[r²SCAN+rVV10] C₆H₁₅ClN₂S (No. 2): elastic constant C11 = 22.5 GPa, elastic constant C12 = 13.2 GPa, elastic constant C13 = 9.4 GPa, elastic constant C22 = 21.9 GPa, elastic constant C23 = 4.6 GPa, elastic constant C33 = 28.5 GPa